[collision theory for hard spheres 5 Å across] gas-phase reaction HN(CH3)2 + Si(O)(OSiH3)2 → Si(OH)(OSiH3)2(N(CH3)2), second reactant: a molecular model of a silanone, which is an Si=O; surface modeled: silica (remark: not checked against measurements; no saddle was found, and the real rate may be far lower): log10 rate constant (upper bound, cm3 molecule-1 s-1, 100 °C, high-P limit) = -9.4, log10 rate constant (upper bound, cm3 molecule-1 s-1, 200 °C, high-P limit) = -9.4, log10 rate constant (upper bound, cm3 molecule-1 s-1, 300 °C, high-P limit) = -9.3, log10 rate constant (upper bound, cm3 molecule-1 s-1, 400 °C, high-P limit) = -9.3
[collision theory for hard spheres 5 Å across] gas-phase ligand exchange Ni(acac)2 + AlCl3 → Ni(acac)Cl + Al(acac)Cl2, acac: acetylacetonate (remark: not checked against measurements; no saddle was found, and the real rate may be far lower): log10 rate constant (upper bound, cm3 molecule-1 s-1, 100 °C, high-P limit) = -9.6, log10 rate constant (upper bound, cm3 molecule-1 s-1, 200 °C, high-P limit) = -9.6, log10 rate constant (upper bound, cm3 molecule-1 s-1, 300 °C, high-P limit) = -9.5, log10 rate constant (upper bound, cm3 molecule-1 s-1, 400 °C, high-P limit) = -9.5
[collision-limit rate theory on CCSD(T)//ωB97X-D3(BJ)] protolytic ligand substitution of ScCl₃(g) with CH₃CH(CH₃)OH(g) that produces Sc(CH₃CH(CH₃)O)Cl₂(g) and releases HCl(g) (remark: the same calculation in ωB97M-V missed its lab check on rates; no saddle was found, and the real rate may be far lower; the pair may be trapped as a complex): log10 rate constant (upper bound, cm3 molecule-1 s-1, 100 °C, high-P limit) = -10.8, log10 rate constant (upper bound, cm3 molecule-1 s-1, 200 °C, high-P limit) = -10.7, log10 rate constant (upper bound, cm3 molecule-1 s-1, 300 °C, high-P limit) = -10.7, log10 rate constant (upper bound, cm3 molecule-1 s-1, 400 °C, high-P limit) = -10.6
[collision-limit rate theory on ωB97M-V//ωB97X-D3(BJ)] ligand redistribution ScBr₃(g) + Al(CH₃)₂Cl(g) → ScBr₂Cl(g) + Al(CH₃)₂Br(g) (remark: not checked against measurements; no saddle was found, and the real rate may be far lower; the pair may be trapped as a complex): log10 rate constant (upper bound, cm3 molecule-1 s-1, 100 °C, high-P limit) = -9.7, log10 rate constant (upper bound, cm3 molecule-1 s-1, 200 °C, high-P limit) = -9.7, log10 rate constant (upper bound, cm3 molecule-1 s-1, 300 °C, high-P limit) = -9.6, log10 rate constant (upper bound, cm3 molecule-1 s-1, 400 °C, high-P limit) = -9.6
[collision-limit rate theory on r2SCAN-D4//ωB97X-D3(BJ)] ligand redistribution Ni(CH₂CHCH₂)₂(g) + Al(CH₃)₃(g) → Ni(CH₂CHCH₂)(CH₃)(g) + Al(CH₂CHCH₂)(CH₃)₂(g) (remark: not checked against measurements; no saddle was found, and the real rate may be far lower; one step's saddle wasn't found in DFT): log10 rate constant (upper bound, cm3 molecule-1 s-1, 100 °C, high-P limit) = -28.4, log10 rate constant (upper bound, cm3 molecule-1 s-1, 200 °C, high-P limit) = -23.9, log10 rate constant (upper bound, cm3 molecule-1 s-1, 300 °C, high-P limit) = -21.0, log10 rate constant (upper bound, cm3 molecule-1 s-1, 400 °C, high-P limit) = -18.9
[collision-limit rate theory on r2SCAN-D4//ωB97X-D3(BJ)] formation of BCl₂ and HCl from BCl₃ and a free H atom via gas-phase abstraction (remark: no saddle was found, and the real rate may be far lower): log10 rate constant (upper bound, cm3 molecule-1 s-1, 100 °C, high-P limit) = -14.4, log10 rate constant (upper bound, cm3 molecule-1 s-1, 200 °C, high-P limit) = -12.7, log10 rate constant (upper bound, cm3 molecule-1 s-1, 300 °C, high-P limit) = -11.7, log10 rate constant (upper bound, cm3 molecule-1 s-1, 400 °C, high-P limit) = -10.9
[collision-limit rate theory on CCSD(T)//ωB97X-D3(BJ)] the gas-phase ligand exchange HfF4 + SiH3N(CH3)2 → Hf(N(CH3)2)F3 + SiH3F (remark: not checked against measurements; no saddle was found, and the real rate may be far lower; a second search found a slower path, over a saddle): log10 rate constant (upper bound, cm3 molecule-1 s-1, 100 °C, high-P limit) = -11.7, log10 rate constant (upper bound, cm3 molecule-1 s-1, 200 °C, high-P limit) = -11.2, log10 rate constant (upper bound, cm3 molecule-1 s-1, 300 °C, high-P limit) = -10.9, log10 rate constant (upper bound, cm3 molecule-1 s-1, 400 °C, high-P limit) = -10.7
[collision-limit rate theory on PW6B95-D3(BJ)//ωB97X-D3(BJ)] protonolysis reaction CuCl(g) + HCOOH(g) → Cu(HCOO)(g) + HCl(g) (remark: the same calculation in ωB97M-V missed its lab check on rates; no saddle was found, and the real rate may be far lower; the pair may be trapped as a complex): log10 rate constant (upper bound, cm3 molecule-1 s-1, 100 °C, high-P limit) = -15.8, log10 rate constant (upper bound, cm3 molecule-1 s-1, 200 °C, high-P limit) = -14.5, log10 rate constant (upper bound, cm3 molecule-1 s-1, 300 °C, high-P limit) = -13.7, log10 rate constant (upper bound, cm3 molecule-1 s-1, 400 °C, high-P limit) = -13.0